DFT results

1. cubic Co2AlSi (Fm-3m, #225): r²SCAN C12 157.2 GPa, C44 145.7 GPa, largest local magnetic moment (spin contribution) 0.732 μB, Poisson's ratio (Voigt–Reuss–Hill average) 0.265, speed of sound (longitudinal, polycrystalline) 7.615 km/s, speed of sound (shear waves, polycrystal) 4.306 km/s
2. orthorhombic BaPdZn2 (Cmcm, #63), (0 0 1)-oriented surface, 11.3 Å thick film: r²SCAN density of states within about 0.2 eV of the Fermi energy 0.462 states/eV per atom
3. orthorhombic CsCNSe (Pnma, #62): HSE12 computed smallest direct gap 5.289 eV
4. tetragonal Pd6ZnSi (I4/mmm, #139), (1 0 0)-oriented surface, 6.1 Å thick film: r²SCAN surface energy 1.45 J/m²